Calculated properties

When V_O in an Mo(110)/a-Al2O3/Mo(110) stack with 6.2 extra O atoms per nm² (1.2 Å from the outermost atomic plane of the electrode at interface 2, coordinated by 1 Al and 3 Mo, 8.9×10¹³ cm⁻²) is calculated with DFT (r2SCAN) (remark: one site in one model), the shortest distance across the vacancy, Mo-Mo is 2.56 Å.